In-Ga-Zn oxide (amorphous, 1:1:2 metal atomic ratio), Ga atom (bonded to 4 O at 1.78 to 1.93 Å), pristine, quenched model 5 by r²SCAN with semicore states (remark: such values missed their lab check; a learned potential made the glass) → ⁷¹Ga quadrupole coupling constant (C_Q) -26.1 MHz
low quartz (silicon dioxide), Si vacancy defect (Vac_{Si}), spin-polarized, total moment 0 μB at charge state -2 and 1 μB at charge state -3 by r2SCAN (remark: an unsure charge correction; this method missed its lab check) → E(-2/-3) - E_VBM 4.21 eV, E_CBM - E(-2/-3) 2.39 eV